At the PBE+D3(BJ) level, simple cubic tin (remark: doubtful) shows a density of states N(E) averaged over approximately EF ± 0.2 eV of 0.576 states/eV per atom.
At the rev-vdW-DF2 level, tetragonal Fe3CoTe4 in #115 ((001)-plane biaxial strain: +3%, cell clamped out of plane) shows a density of states N(E) averaged over approximately EF ± 0.2 eV of 0.766 states/eV per atom, a spin polarisation in the vicinity of the Fermi level of 12.91 %, a largest local magnetic moment (spin contribution) of 2.175 μ_B, an energy relative to the unstrained structure of 13.51 meV atom⁻¹ and a mean in-plane normal stress in the tension-positive convention of 3.219 GPa.
According to GGA-PBEsol, orthorhombic NbWSi4 in #38 ((010) biaxial strain, ε = +2.25%) has a density of states N(E) averaged over approximately EF ± 0.2 eV of 0.598 states/eV per atom.
At the optB88-vdW level, Ti3Ir3Ge2Si in P3 shows a density of states N(E) averaged over approximately EF ± 0.2 eV of 0.660 states/eV per atom.
At the MS2 level, trigonal ReMoS3Se in #156 shows a density of states N(E) averaged over approximately EF ± 0.2 eV of 0.403 states/eV per atom.
At the LDA level, hexagonal WNbSe2Te2 in #187 shows a density of states N(E) averaged over approximately EF ± 0.2 eV of 0.583 states/eV per atom.
At the GGA-PBE level, cubic Fe5Pt3 in #229 shows a density of states N(E) averaged over approximately EF ± 0.2 eV of 1.314 states/eV per atom, a spin polarisation in the vicinity of the Fermi level of -77.56 % and a largest local magnetic moment (spin contribution) of 2.900 μ_B.
According to r²SCAN, a 2D sheet of NbSSe (in-plane uniaxial ε = +4.5%, ⊥ shortest lattice translation) has a density of states N(E) averaged over approximately EF ± 0.2 eV of 0.911 states/eV per atom.